DFT results

amorphous InGaZnO4 with a low mass density of 5.53 g cm⁻³, O atom (bonded to 4 In; 3.38 Å from the defect) at an O vacancy (charge 0; the missing O was bonded to 2 In, 1 Ga and 1 Zn; nearest metals Ga at 1.4 Å, Zn at 1.6 Å, In at 2.5 Å, In at 2.9 Å and Ga at 3.1 Å) by r²SCAN (remark: not checked against measurements; a learned potential made the glass; with the core hole its sign may differ) → initial-state O 1s core-level shift (CLS) from the mean O binding energy in the defect-free film -0.05 eV, initial-state oxygen 1s core-electron binding energy minus that of the same atom without the defect 0.02 eV